Task: estimate the r2SCAN result for Cu2MnSe4 in Imma.
Answer: formation energy -0.36 eV per atom

Task: estimate the r2SCANh result for TlBiO3 (thallium bismuth oxide) in R3c.
Answer: formation energy -0.96 eV per atom

Task: estimate the r2SCAN result for intermetallic Ca2Cu3 in Cmcm.
Answer: formation energy -0.08 eV per atom

Task: estimate the r2SCAN+rVV10 result for TlCuTiS3 (thallium copper titanium sulfide) in Cmcm.
Answer: formation energy -1.00 eV per atom

Q: What does r2SCAN give for Sc2GeN in P63/mmc?
A: The formation energy is -1.44 eV per atom.

Q: What does r2SCAN give for intermetallic LiSc2Os in Fm-3m?
A: The formation energy is -0.32 eV per atom.

Task: estimate the r2SCAN result for Li3Ni4Ge2 (lithium nickel germanide) in P-3m1.
Answer: formation energy -0.29 eV per atom

Q: What does r2SCAN give for CrFeP (chromium iron phosphide) in Pnma?
A: The formation energy is -0.51 eV per atom.

Q: What does r2SCAN+rVV10 give for SrReN3 (strontium rhenium nitride) in C2/c?
A: The formation energy is -0.71 eV per atom.

Q: What does r2SCAN+D4 give for Zr3Te2 (zirconium telluride) in I4/mmm?
A: The formation energy is -0.85 eV per atom.

Q: What does r2SCAN+rVV10 give for In5Te (indium telluride) in P-1 (no spin)?
A: The formation energy is -0.11 eV per atom.

Q: What does r2SCAN+rVV10 give for Ge2AsTe3 in Immm?
A: The formation energy is 0.06 eV per atom.